DFT results

With r2SCAN+D3(BJ), we obtain for I incorporated on the Se sublattice (I_{Se}) (site 4 of 4) in In3Ga5Te4Se4 (No. 6) (site fraction 1/8) an a-axis lattice constant of 7.019 angstrom, a b of 4.064 angstrom, a length of lattice vector c of 16.91 angstrom, a ⟨dNN⟩ (dopant site, 3-fold coordination) of 2.894 angstrom and a volumetric strain based on volume per atom of 1.812 %.
Calculations on the (110) surface plane of RhCu8 (No. 139) (16.1-Å-thick slab) with r²SCAN yield an average nearest-neighbor distance ⟨dNN⟩ of 2.503 angstrom, a geometric slab thickness excluding atomic radii of 14.34 angstrom and a minimum nearest-neighbour distance of 2.478 angstrom.
With LDA, we obtain for ZrMnZn3Cu (No. 160) a magnetocrystalline anisotropy energy (MAE, easy axis positive) of 0.000 meV per atom, a magnetocrystalline anisotropy energy density (positive for an easy axis) of -0.003 MJ/m³, an orbital contribution to the magnetic moment of the most magnetic element of 0.030 μ_B, a mixing enthalpy with respect to F-43m ZrMnZn4 and F-43m ZrMnCu4 of -22.91 meV per atom, a Poisson's ratio νH in the Hill approximation of 0.285 and a speed of sound (longitudinal, polycrystalline) of 5.455 km/s.
With r²SCAN, we obtain for Se incorporated on the P sublattice (Se_{P}) (4-fold site) in Sr3Ag2Zn2P4 (No. 164) (site fraction 1/16) a DOS within ~0.4 eV of EF of 0.120 states/eV per atom.
Calculations on Ta incorporated on the Sc sublattice (Ta_{Sc}) in Sc2Se (No. 194) (site fraction 1/16) with LDA (remark: doubtful: it includes the strain energy of another functional's geometry) yield a substitution energy of 1.24 eV.
Calculations on a neutral Nb vacancy (site 2 of 3) in Ta5Nb3C2N2 (P3m1) (48-atom cell) with r2SCAN-L yield a DOS within ~0.4 eV of EF of 0.407 states/eV per atom.
Calculations on the (100) surface plane of tetragonal Heusler MnRh2Sb (6.1-Å-thick slab) with PBEsol yield a net magnetization of 1.02 Bohr magnetons per atom.
With PBEsol, we obtain for CoNiPtCu4 (No. 15) a net magnetization of 0.30 Bohr magnetons per atom.
With BEEF-vdW, we obtain for the (10-10) surface plane of Ti3IrCo2 (No. 164) (7.3-Å-thick slab) a DOS within ~0.2 eV of EF of 0.823 states/eV per atom and a spin polarization near EF of 11.87 %.
With PET-OMat-S (machine-learned potential), we obtain for BaCaNi (No. 11) a volume per atom of 35.1 Å^3/atom.
Calculations on the (110) surface plane of ZrAg2In (No. 99) (4.5-Å-thick slab) with HSE06 yield a workfunction of 4.11 eV.
With PBEsol, we obtain for the (100) surface of WTiSiGe3 (C2) (10.5 Å film) a surface energy γ of 1.59 J m-2.